Simulation summary

V_O with 2 added F near the a-Al2O3/a-InGaZn4O7 interface, a-InGaZn4O7 side of interface 1, d = 2.2 Å by r2SCAN (remark: one site in one model; a lower structure may be missing; not checked against measurements) → E_b relative to 2 free F atoms (positive if bound), E_F at the VBM of a-InGaZn4O7 7.53 eV, binding energy of 2 F relative to free atoms (positive = bound), with the Fermi level at midgap of amorphous InGaZn4O7 8.85 eV
V_O with 2 added F near the a-SiO2/a-InGaZnO4 interface, a-InGaZnO4 side of interface 1, d = 1.3 Å by HSE06 (remark: one site in one model; not checked against measurements) → energy required to remove 2 F as free atoms, with the charge staying at 0 9.18 eV
V_O with 2 added F near the a-HfO2/a-In2O3 interface, a-HfO2 side of interface 1, d = 1.0 Å by HSE06 (remark: one site in one model; not checked against measurements) → energy required to remove 2 F as free atoms, with the charge staying at 0 10.59 eV
an O vacancy with added 2 F near the interface of amorphous HfO2 on amorphous InGaZn4O7, 1.8 Å into the amorphous InGaZn4O7 from interface 1 by r2SCAN (remark: one site in one model; a lower structure may be missing; not checked against measurements) → E_b relative to 2 free F atoms (positive if bound), E_F at the VBM of a-InGaZn4O7 5.31 eV, binding energy of 2 F relative to free atoms (positive = bound), with the Fermi level at midgap of amorphous InGaZn4O7 6.63 eV, binding energy against dissociation into 2 free F atoms (positive = bound), at E_F = E_C of amorphous InGaZn4O7 7.95 eV
V_O with 2 added F near the a-Al2O3/a-InGaZnO4 interface, a-Al2O3 side of interface 1, d = 1.2 Å by HISS (remark: one site in one model; includes a wider rearrangement of the stack; not checked against measurements) → energy required to remove 2 F as free atoms, with the charge staying at 0 9.96 eV
V_O with 2 added F near the a-HfO2/a-In3GaZn2O8 interface, a-In3GaZn2O8 side of interface 1, d = 0.5 Å by HISS (remark: one site in one model; a lower structure may be missing; not checked against measurements) → E_b relative to 2 free F atoms (positive if bound), E_F at the VBM of a-In3GaZn2O8 5.28 eV, binding energy of 2 F relative to free atoms (positive = bound), with the Fermi level at midgap of amorphous In3GaZn2O8 8.47 eV